formula; symmetry; system; functional; remark; result
Sn3SiO8; No. 148; -; vdW-DF-cx; -; electron effective mass 0.13 mₑ
FeCo2Mn; No. 12; at the lattice parameters of FeCo2Pd; DFT-PBEsol; -; magnetic moment 2.2 μB per atom
tantalum dioxide (TaO2); No. 141; -; SevenNet-l3i5 (machine-learned potential); -; heat of formation -2.6 eV per atom
Ag3Au3Sn2; No. 6; -; DFT-PBEsol; -; "ρ 13.06 g/cm3; nearest-neighbor distance averaged over all atoms 2.902 Å; lattice parameter a 5.065 Å; lattice parameter b 4.811 Å; lattice parameter c 6.011 Å; β angle of the conventional unit cell 90.26 deg"
rhombohedral trinickel diselenide; No. 155; -1.5% biaxial strain parallel to (0001), zero out-of-plane strain; revPBE; -; calculated band gap 0.0 eV
AlGaAs2; P-4m2; -0.8% biaxial strain in the (001) plane; DFT-PBEsol; doubtful; static relative permittivity 14
CdMgGe2O6; R3; -; DFT-PBE; -; heat of formation -1.8 eV per atom
AlBN2; No. 187; -; PET-OMAD-S (machine-learned potential); doubtful: it includes the strain energy of another functional's geometry; heat of formation -0.5 eV per atom